First-principles data

t-phase HfO2 (space group P42/nmc) with 6.25 cation% La and 3.12 cation% Mo (0 GPa, Hf29La2MoO64 quasirandom supercell, single configuration) was studied in PBEsol (remark: not checked against measurements; the tetragonal cell is distorted, and is tetragonal only on average), where its average ion-clamped dielectric constant ε∞ equals 5.27.
magnesium-doped tetragonal Hf0.5Zr0.5O2 (space group P42/nmc) with Mg on 3.12% of its cation sites and compensating vacancies on 1.56% of its O sites (coherent with the (111) plane of the polar phase at -3% biaxial strain, in its own most stable orientation, one SQS supercell (Zr16Hf15MgO63)) was studied in PBEsol (remark: not checked against measurements; the tetragonal cell is distorted, and is tetragonal only on average), where its average ion-clamped dielectric constant ε∞ equals 5.10.
Within LDA, t-phase HfO2 (space group P42/nmc) with 12.5 cation% Lu and 12.5 cation% Nb (0 GPa, Hf24Lu4Nb4O64 quasirandom supercell, single configuration) (remark: not checked against measurements) is found to have an average ion-clamped dielectric constant ε∞ of 5.33.
HfO2 in the tetragonal P42/nmc phase with 6.25% tellurium substitution on the cation sublattice (0 GPa, Hf30Te2O64 quasirandom supercell, single configuration) was studied in r²SCAN (remark: not checked against measurements; the tetragonal cell is distorted, and is tetragonal only on average), where its average ion-clamped dielectric constant ε∞ equals 4.82.
tetragonal (P42/nmc) ZrO2 with Y on 6.25% of the cation sites, Ti on 3.12% of the cation sites and compensating vacancies on 1.56% of the O sites (stress-free, one quasi-random Zr29Y2TiO63 cell) was studied in r2SCAN+rVV10 (remark: not checked against measurements), where its average ion-clamped dielectric constant ε∞ equals 5.06.
(In, Nb) co-doped monoclinic HfO2 (P21/c) with 3.12% In and 3.12% Nb on the cation sites (0 GPa, Hf30InNbO64 quasirandom supercell, single configuration) was studied in HSE06 (remark: not checked against measurements), where its average ion-clamped dielectric constant ε∞ equals 4.31.
Within PBEsol, tetragonal (P42/nmc) ZrO2 with Ti on 6.25% of the cation sites (clamped to the polar phase's (111) plane at 0% biaxial strain, in its own lowest orientation, one quasi-random Zr30Ti2O64 cell) (remark: not checked against measurements) is found to have an average ion-clamped dielectric constant ε∞ of 5.62.
Within HSE06, polar orthorhombic Hf0.5Zr0.5O2 with Ge substituting for 3.12% of the cations (0 GPa, Zr16Hf15GeO64 quasirandom supercell, single configuration) (remark: not checked against measurements) is found to have an average ion-clamped dielectric constant ε∞ of 4.54.
t-phase HfO2 (space group P42/nmc) with 3.12 cation% Al and 3.12 cation% Ta (0 GPa, Hf30AlTaO64 quasirandom supercell, single configuration) was studied in HSE06 (remark: not checked against measurements; the tetragonal cell is distorted, and is tetragonal only on average; the cell is held, and may deform if free), where its average ion-clamped dielectric constant ε∞ equals 4.35.
Within r2SCAN+rVV10, manganese-doped tetragonal HfO2 (space group P42/nmc) with Mn on 3.12% of its cation sites and compensating vacancies on 1.56% of its O sites (0 GPa, Hf31MnO63 quasirandom supercell, single configuration) (remark: not checked against measurements; the cell is held, and may deform if free) is found to have an average ion-clamped dielectric constant ε∞ of 4.73.
monoclinic (P21/c) ZrO2 with Al on 12.5% of the cation sites and compensating vacancies on 3.12% of the O sites, with the dopants filling adjacent cation planes in turn, normal to the polar phase's a axis (Zr28Al4O62 supercell, zero stress) was studied in PBEsol (remark: not checked against measurements), where its average ion-clamped dielectric constant ε∞ equals 5.05.
aluminum and fluorine co-doped monoclinic ZrO2 (P21/c) with cation-site and anion-site dopant fractions of 6.25% and 3.12% respectively (0 GPa, Zr30Al2O62F2 quasirandom supercell, single configuration) was studied in HSE06 (remark: not checked against measurements), where its average ion-clamped dielectric constant ε∞ equals 4.39.